Computed values

Cu [Fm-3m], pair of substitutional tantalum (replacing copper) and interstitial boron atoms, 2.16 Å pair in a 108-site cell, 4 host atoms common to both first shells, B–Cu coordination number 5; r²SCAN; nearest B–Cu separation 1.89 Å